dissociation of adsorbed Cu(CH$_3$NC(CH$_3$)NCH$_2$) into adsorbed Cu and adsorbed CH$_3$NC(CH$_3$)NCH$_2$ on Al-terminated θ-CuAl$_2$(001) by rev-vdW-DF2 (remark: this method missed its lab check; no saddle, as the path falls straight to the products) → activation energy along the proposed path, from the adsorbed reactant 0.18 eV
SiH$_2$I$_2$(ads) → SiH$_2$I(ads) + I(ads) on the Mo(111) surface by RPBE//rev-vdW-DF2 (remark: it probably has a faster way to split; no saddle, as the path falls straight to the products; a reactant or product has no intact minimum; further bonds break past the saddle) → activation energy along the proposed path, from the adsorbed reactant 0.05 eV, apparent activation energy along the proposed path, relative to the reactant in the gas phase -0.15 eV
the reaction Al(CH3CH(CH2)CH3)2Cl* → Al(CH3CH(CH2)CH3)Cl* + CH3CH(CH2)CH3* on Al/Co-terminated CoAl(110) by rev-vdW-DF2 (remark: this method missed its lab check; no saddle, as the path falls straight to the products) → activation energy along the proposed path, from the adsorbed reactant 0.04 eV, apparent activation energy along the proposed path, relative to the reactant in the gas phase -2.04 eV
*MoO$_2$(NH)Cl$_2$ → *MoO$_2$(HCl)NCl on β-Mo$_2$N(001) (Mo/N termination) by r²SCAN+rVV10//rev-vdW-DF2 (remark: the same calculation in rev-vdW-DF2 missed its lab check; no saddle was found on the path; the top lies below the separated reactants or products) → activation energy along the proposed path, from the adsorbed reactant 1.21 eV
reaction Rh(Me-amd)(CO)2* → Rh(CO)2* + Me-amd* on Si-terminated MnP-type RhSi(011) (axes b < a < c), Me-amd: N,N'-dimethylacetamidinate by rev-vdW-DF2 (remark: this method missed its lab check; no saddle, as the path falls straight to the products; the top lies below the separated reactants or products) → activation energy along the proposed path, from the adsorbed reactant -0.02 eV, apparent activation energy along the proposed path, relative to the reactant in the gas phase -3.64 eV
reaction Al(CH3CH(CH2)CH3)2(CH3CH(CH3)O)* → Al(CH3CH(CH2)CH3)(CH3CH(CH3)O)* + CH3CH(CH2)CH3* on Al-terminated Al3Ti(110) by rev-vdW-DF2 (remark: this method missed its lab check; no saddle, as the path falls straight to the products) → activation energy along the proposed path, from the adsorbed reactant 0.00 eV, apparent activation energy along the proposed path, relative to the reactant in the gas phase -1.99 eV
reaction Ru(dmbd)(CO)* → Ru(CO)* + dmbd* on Ru(10-11), dmbd: 2,3-dimethylbutadiene by RPBE//rev-vdW-DF2 (remark: close to its periodic image, so may depend on the cell's size; a much lower path may exist; no saddle, and the path may rise further) → activation energy along the proposed path, from the adsorbed reactant 1.09 eV
the reaction Rh(C2H4)(Cp)* → Rh(C2H4)* + (Cp)* on Rh(211) by rev-vdW-DF2 (remark: this method missed its lab check; no saddle, as the path falls straight to the products) → activation energy along the proposed path, from the adsorbed reactant 0.03 eV
the reaction Mo(CO)3* → Mo(CO)2* + CO* on Si-terminated hexagonal MoSi2(10-11) by optB88-vdW//rev-vdW-DF2 (remark: the same calculation in rev-vdW-DF2 missed its lab check; no saddle, and the path may rise further; the top lies below the separated reactants or products) → activation energy along the proposed path, from the adsorbed reactant 0.41 eV
H scission step BHOC(CH$_3$)(CHC(CH$_3$)(O))* → BOC(CH$_3$)(CHC(CH$_3$)(O))* + H* on the (111) facet of Ir by optB88-vdW//rev-vdW-DF2 (remark: the same calculation in rev-vdW-DF2 missed its lab check; no saddle, as the path falls straight to the products) → activation energy along the proposed path, from the adsorbed reactant 0.34 eV
the reaction Ti(cyclo[CCHCHCHCH])(N(CH3)2)3* → Ti(N(CH3)2)3* + cyclo[CCHCHCHCH]* on N/Ti-terminated TiN(100) by rev-vdW-DF2 (remark: this method missed its lab check; no saddle, and the path may rise further; the top lies below the separated reactants or products) → activation energy along the proposed path, from the adsorbed reactant 0.83 eV
dissociation of adsorbed SiBrI into SiBr* and I* on Si-terminated C54 TiSi$_2$(111) by RPBE//rev-vdW-DF2 (remark: no saddle, as the path falls straight to the products) → activation energy along the proposed path, from the adsorbed reactant 0.51 eV
CoI$_2$(ads) → CoI(ads) + I(ads) on the Co(0001) surface by rev-vdW-DF2 (remark: this method missed its lab check; no saddle was found on the path) → activation energy along the proposed path, from the adsorbed reactant 0.17 eV
the reaction Co(tmeda)Cl* → Co(tmeda)* + Cl* on Si-terminated CoSi2(111), tmeda: tetramethylethylenediamine by rev-vdW-DF2 (remark: this method missed its lab check; no saddle was found on the path) → activation energy along the proposed path, from the adsorbed reactant 0.10 eV
reaction Ta(N(CH3)2)4(NH)* → Ta(N(CH3)2)3(NH)* + N(CH3)2* on N-terminated ε-TaN(10-11) by RPBE//rev-vdW-DF2 (remark: no saddle, as the path falls straight to the products) → activation energy along the proposed path, from the adsorbed reactant 0.05 eV
SiBr$_3$I(ads) → SiBr$_2$I(ads) + Br(ads) on TiSi(210) (Si termination, b < c < a setting) by rev-vdW-DF2 (remark: this method missed its lab check; it probably has a faster way to split; no saddle, as the path falls straight to the products; the top lies below the separated reactants or products) → activation energy along the proposed path, from the adsorbed reactant -0.07 eV, apparent activation energy along the proposed path, relative to the reactant in the gas phase -1.04 eV
dissociation of adsorbed SiHI$_2$ into SiI$_2$* and H* on Si-terminated t-WSi$_2$(112) (tetragonal) by r²SCAN+rVV10//rev-vdW-DF2 (remark: the same calculation in rev-vdW-DF2 missed its lab check; no saddle, as the path falls straight to the products) → activation energy along the proposed path, from the adsorbed reactant 0.31 eV
SiI$_2$CH$_3$* → SiICH$_3$* + I* step on the Si-terminated PtSi(011) slab (axes b < a < c) by RPBE//rev-vdW-DF2 (remark: no saddle, as the path falls straight to the products) → activation energy along the proposed path, from the adsorbed reactant 0.49 eV
reaction Al(N(CH3)2)(EtCp)* → Al(N(CH3)2)* + (EtCp)* on Al/Ni-terminated NiAl(110) by optB88-vdW//rev-vdW-DF2 (remark: the same calculation in rev-vdW-DF2 missed its lab check; no saddle, as the path falls straight to the products) → activation energy along the proposed path, from the adsorbed reactant 1.27 eV
SiHCl* → SiH* + Cl* step on the Si-terminated IrSi(011) slab (axes b < a < c) by RPBE//rev-vdW-DF2 (remark: no saddle, as the path falls straight to the products) → activation energy along the proposed path, from the adsorbed reactant 0.30 eV
reaction SiOH* → OH* + Si* on Ru/Si-terminated CsCl-type RuSi(110) by rev-vdW-DF2 (remark: this method missed its lab check; no saddle was found on the path) → activation energy along the proposed path, from the adsorbed reactant 1.26 eV
reaction Ni(cyclo[CCHCHCHCH])(Cp)* → Ni(Cp)* + cyclo[CCHCHCHCH]* on Ni(111) by RPBE//rev-vdW-DF2 (remark: no saddle, and the path may rise further) → activation energy along the proposed path, from the adsorbed reactant 1.25 eV
the reaction W(cyclo[CCHCHCHCH])* → W* + cyclo[CCHCHCHCH]* on W(110) by optB88-vdW//rev-vdW-DF2 (remark: the same calculation in rev-vdW-DF2 missed its lab check; no saddle, and the path may rise further) → activation energy along the proposed path, from the adsorbed reactant 0.44 eV
the reaction Al(C2H5)2(Cp)* → Al(C2H5)(Cp)* + C2H5* on Al-terminated γ-TiAl(110) by r²SCAN+rVV10//rev-vdW-DF2 (remark: the same calculation in rev-vdW-DF2 missed its lab check; no saddle was found on the path; the slab's lower magnetic state isn't used) → activation energy along the proposed path, from the adsorbed reactant 0.01 eV, apparent activation energy along the proposed path, relative to the reactant in the gas phase -1.30 eV
the reaction Nb(CH3O)4* → Nb(CH3O)3* + CH3O* on Si-terminated NbSi2(10-12) by rev-vdW-DF2 (remark: this method missed its lab check; no saddle was found on the path) → activation energy along the proposed path, from the adsorbed reactant 0.02 eV
the reaction SiBr3* → SiBr2* + Br* on Si-terminated ZrSi2(021) (axes c < a < b) by RPBE//rev-vdW-DF2 (remark: no saddle was found on the path) → activation energy along the proposed path, from the adsorbed reactant 0.37 eV
elementary step SiI$_2$OC(CH$_3$)(CHC(CH$_3$)(O))* → SiIOC(CH$_3$)(CHC(CH$_3$)(O))* + I* over the Ni/Si-terminated NiSi(111) slab by optB88-vdW//rev-vdW-DF2 (remark: the same calculation in rev-vdW-DF2 missed its lab check; no saddle was found on the path) → activation energy along the proposed path, from the adsorbed reactant 0.18 eV
the reaction Al(CH3CH(CH2)CH3)I2* → AlI2* + CH3CH(CH2)CH3* on Al-terminated Al3Ta(110) by r²SCAN+rVV10//rev-vdW-DF2 (remark: the same calculation in rev-vdW-DF2 missed its lab check; no saddle was found on the path; the top lies below the separated reactants or products) → activation energy along the proposed path, from the adsorbed reactant 0.32 eV, apparent activation energy along the proposed path, relative to the reactant in the gas phase -2.10 eV
reaction RuO4* → RuO3* + O* on Al-terminated RuAl(100) precovered with 2.8 CH3CH(CH2)CH3 per nm², surface cell area 1.07 nm² by r²SCAN+rVV10//rev-vdW-DF2 (remark: the same calculation in rev-vdW-DF2 missed its lab check on clean surfaces' barriers; the surface itself rearranges; the layer rearranges into a higher form than its reference, and a lower one may exist; the barrier may be too high, as the path starts above the reactants' lowest state; no saddle, and the path may rise further) → activation energy along the proposed path, from the adsorbed reactant 0.67 eV
elementary step *SiIN(C(CH$_3$)(NCH(CH$_3$)$_2$))(CH(CH$_3$)$_2$) → *iPr-amd + *SiI on CoSi(100) (Co/Si-terminated), iPr-amd: N,N'-diisopropylacetamidinate by r²SCAN+rVV10//rev-vdW-DF2 (remark: the same calculation in rev-vdW-DF2 missed its lab check; no saddle, as the path falls straight to the products; the slab's lower magnetic state isn't used) → activation energy along the proposed path, from the adsorbed reactant 0.18 eV